crystal  case  theory  remark  lower limit of log10 of the uptake rate on Ru(0001) over that on SiO2 (250 °C)  lower limit of log10 of the uptake rate on Ru(0001) over that on SiO2 (350 °C)  upper limit of log10 of the uptake rate on Ru(0001) over that on SiO2 (250 °C)  upper limit of log10 of the uptake rate on Ru(0001) over that on SiO2 (350 °C)
clean Ru(0001) surface versus an a-SiO<sub>2</sub> surface with 4.1 OH groups per nm²  initial uptake of tricarbonyl(trimethylenemethane)ruthenium with no inhibitor, precursor at 10 Pa  transition-state theory on r2SCAN+rVV10 (no better than guessing on published processes)  this method missed its lab check on sticking probabilities; first steps on ideal surfaces, not a film's selectivity; one patch of a glass that a learned potential made; the limits are for a further step that takes 1 s or no time; the reference surface relaxed to a lower form; the slab has a lower form; this approach missed its lab check on selectivity; uptake on Ru(0001) may be too high  7.3  7.0  8.8  10.3